B4 Mn3 O12 Y1 in R3 by r2SCAN+U -> formation energy -2.60 eV per atom
Sc2CrRu5B2 in P4/mbm by r2SCAN meta-GGA -> formation energy -0.50 eV per atom
B2 Eu1 O6 Ti1 in R-3 by r2SCAN meta-GGA -> formation energy -3.04 eV per atom
VFe6Al5 in C2/m by r2SCAN meta-GGA -> formation energy -0.18 eV per atom
intermetallic TiPt6Ga in P4/mmm by r2SCAN meta-GGA -> formation energy -0.73 eV per atom
intermetallic Sc6Rh5Pt in Cmmm by r2SCAN meta-GGA -> formation energy -1.11 eV per atom
Mg5Pd6Pt in Immm by r2SCAN meta-GGA -> formation energy -0.67 eV per atom
At3 Cl8 Sb1 in P-1 by r2SCAN+rVV10 -> formation energy -0.64 eV per atom
magnesium palladium arsenide (Mg3Pd4As) in R-3m by r2SCAN meta-GGA -> formation energy -0.62 eV per atom
strontium tin silicide (Sr4Sn5Si2) in P2/m by r2SCAN meta-GGA -> formation energy -0.53 eV per atom
scandium gallium silicide (Sc2Ga3Si2) in C2/m by r2SCAN meta-GGA -> formation energy -0.49 eV per atom
CsThS3 in C2/m by r2SCAN+rVV10 -> formation energy -1.83 eV per atom
C6H4CuN6O2 in P2_1/m by r2SCAN+rVV10 -> formation energy -0.07 eV per atom
cesium thallium uranium chloride (CsTl2UCl6) in R3 by r2SCAN+U -> formation energy -1.83 eV per atom
C4H9FeN2O2S in C2/m by r2SCAN+rVV10 -> formation energy -0.21 eV per atom
iron uranium selenide (FeUSe3) in Cmcm by r2SCAN meta-GGA -> formation energy -1.07 eV per atom
calcium gold germanide (CaAu11Ge) in C2/m by r2SCAN meta-GGA -> formation energy -0.16 eV per atom
thallium rhodium uranium selenide (Tl2Rh2USe6) in C2/m by r2SCAN+rVV10 -> formation energy -0.76 eV per atom
C8H6Cl3NO in Pc by r2SCAN+rVV10 -> formation energy -0.23 eV per atom
As3 La6 Se2 Te1 in C2/m by r2SCAN+rVV10 -> formation energy -2.03 eV per atom
silver zinc fluoride (AgZnF3) in Cmcm by r2SCAN meta-GGA -> formation energy -1.97 eV per atom
barium silver indium selenide (BaAgInSe3) in P2_1/m by r2SCAN+rVV10 -> formation energy -1.12 eV per atom
SrEuAg2Sb2 in P-3m1 by r2SCAN+rVV10 -> formation energy -0.86 eV per atom
U3TiGe5 in P63/mcm by r2SCAN meta-GGA -> formation energy -0.54 eV per atom
Ag1 Cl6 Te1 Tl1 in P312 by r2SCAN+rVV10 -> formation energy -0.84 eV per atom
SnVBr4 in P2/m by r2SCAN+U+rVV10 -> formation energy -0.97 eV per atom
sodium dysprosium thulium sulfide (Na3DyTm2S6) in C2/m by r2SCAN meta-GGA -> formation energy -2.15 eV per atom
C8H11NO3S2 in P-1 by r2SCAN+rVV10 -> formation energy -0.21 eV per atom
intermetallic Sc2TiIn3 in Cmmm by r2SCAN meta-GGA -> formation energy -0.46 eV per atom
sodium indium antimonide (Na3InSb2) in P2_1/c by r2SCAN+rVV10 -> formation energy -0.51 eV per atom
TiMnAs in P-62m by r2SCAN meta-GGA -> formation energy -0.73 eV per atom
lead hafnium oxide (Pb2HfO6) in P4_2/mnm by r2SCAN meta-GGA -> formation energy -1.87 eV per atom